DFT results

Q: What does r²SCAN give for PtZnAg2 (space group P-6m2) (on the lattice of PtAuAg2)?
A: The product of resistivity and electron mean free path along the c direction is 17.81 10⁻¹⁶ Ω m².